First-principles data

Crystal; Functional; Remark; Heat of reaction at 298 K (ΔH, negative if exothermic) [kJ/mol]; Molar reaction entropy Δ_rS_m at 298 K and 1 bar [J/(mol K)]
the gas-phase reaction GeMe3(tBu) → GeHMe3 + Me2C=CH2; PBE0-D3(BJ); not checked against measurements; 102.2; 177